Computed values

1. Hf3Mn2Ga4 [C2/m]: DFT-r2SCAN unsigned on-site spin magnetic moment (Mn, w/ SOC) 3.36 Bohr magnetons
2. ordered Sn0.5Ge0.5S [P2_1/m]: r²SCAN+rVV10 mean Bader charge on tin atoms 1.01 e, mean Bader charge on germanium atoms 0.87 e, mean Bader charge on sulfur atoms -0.94 e
3. Pb2AlSnS5 [Cmc21]: DFT-r2SCAN electronic density of states at the Fermi level N(E_F) 0.27 per eV per atom
4. La-Au-Zn-Sn compound La2Au4Zn3Sn [P-4m2]: DFT-r2SCAN average volume of lanthanum atoms by Bader partitioning 22.9 Å³, average volume of gold atoms by Bader partitioning 25.8 Å³, average volume of zinc atoms by Bader partitioning 14.8 Å³, average volume of tin atoms by Bader partitioning 21.9 Å³
5. Ba-Mg-Au-Zn compound Ba3Mg2Au4Zn2 [P-3m1]: DFT-r2SCAN electronic density of states at the Fermi level N(E_F) 0.59 per eV per atom
6. Sc-Pt-Ga compound Sc2PtGa3 [Pmm2]: DFT-r2SCAN imaginary part of the interband dielectric function at 0.5 eV 69, imaginary part of the interband dielectric function at 0.75 eV 37, imaginary part of the interband dielectric function at 1 eV 26, imaginary part of the interband dielectric function at 1.25 eV 26, imaginary part of the interband dielectric function at 1.5 eV 26, imaginary part of the interband dielectric function at 2 eV 17
7. KGaC2O6 [R-3]: DFT-r2SCAN main component V_zz of the EFG tensor at K -3.51 ×10²¹ V/m², potassium electric field gradient (EFG) asymmetry parameter 0.00, magnitude of e²qQ/h at the K site 5.12 MHz, frequency of the uppermost K NQR line 2.56 MHz, main component V_zz of the EFG tensor at Ga 0.96 ×10²¹ V/m², gallium electric field gradient (EFG) asymmetry parameter 0.00
8. zirconium gold nitride Zr4AuN2 [Cmcm]: DFT-r2SCAN formation energy from the elements -1.35 eV atom⁻¹
9. LaAu11Zn [C2/m]: DFT-r2SCAN main component V_zz of the EFG tensor at La -0.55 ×10²¹ V/m², lanthanum electric field gradient (EFG) asymmetry parameter 0.55, magnitude of e²qQ/h at the La site 2.75 MHz, frequency of the uppermost La NQR line 0.571 MHz, main component V_zz of the EFG tensor at Zn -4.97 ×10²¹ V/m², zinc electric field gradient (EFG) asymmetry parameter 0.55
10. chalcopyrite AgInS2 [I-42d]: DFT-r2SCAN 11 component of the elastic stiffness tensor in Voigt notation 70.8 GPa, 12 component of the elastic stiffness tensor in Voigt notation 53.3 GPa, 13 component of the elastic stiffness tensor in Voigt notation 53.2 GPa, 33 component of the elastic stiffness tensor in Voigt notation 69.0 GPa, 44 component of the elastic stiffness tensor in Voigt notation 21.1 GPa, 66 component of the elastic stiffness tensor in Voigt notation 23.3 GPa
11. holmium aluminum carbide HoAl3C3 [P6_3/mmc]: DFT-HSE06 (remark: 4f levels left out) calculated band-gap energy 0.55 eV
12. Ca-Pd-Ga compound Ca3Pd2Ga4 [C2/m]: DFT-r2SCAN formation energy from the elements -0.68 eV atom⁻¹